{"compound": "SrCdS2O8", "space_group": "R-3, #148", "method": "SevenNet-l3i5 (machine-learned potential)", "bulk modulus [GPa]": 52}
{"compound": "CoRhCl6", "space_group": "R-3, #148", "system": "under an applied pressure of 6 GPa", "method": "DFT (PBEsol)", "magnetic moment [μB per atom]": 0.00}
{"compound": "MnNi5Ga4", "space_group": "P4/mmm, #123", "system": "under an applied pressure of 5 GPa", "method": "DFT (PBEsol)", "magnetic moment [μB per atom]": 0.40}
{"compound": "TaSbRh6", "space_group": "P4/mmm, #123", "system": "-3.6% strain applied along the [110] axis", "method": "r2SCAN meta-GGA", "mean transverse strain [%]": 0.982}
{"compound": "CdSe", "space_group": "I-43m, #217", "method": "HSE06 hybrid DFT", "onset of strong absorption (10 per μm) [eV]": 2.951, "reflectance at 589 nm [%]": 19.43, "refractive index at 589 nm": 2.556, "extinction coefficient at 589 nm": 0.212, "refractive index at 193 nm": 1.709, "extinction coefficient at 193 nm": 1.687, "measured": "CdSe (phase not stated): refractive index = 2.45 (wavelength 1-8 um)"}
{"compound": "Na2Li4UO6", "space_group": "P-3m1, #164", "method": "r²SCAN+D3(BJ)-ATM", "hole mass (harmonic mean over directions) [m_e]": 3.135}
{"compound": "CuAg5As2S8", "space_group": "C2", "method": "HSE06 hybrid DFT", "shortest distance from As to its first shell of neighbours [Å]": 2.171, "longest distance from As to its first shell of neighbours [Å]": 2.213}
{"compound": "MgCd2Te3", "space_group": "C2, #5", "system": "[100]–[010] shear strain: +3%", "method": "DFT (PBEsol)", "remark": "doubtful", "hole mass (harmonic mean over directions) [m_e]": 0.371}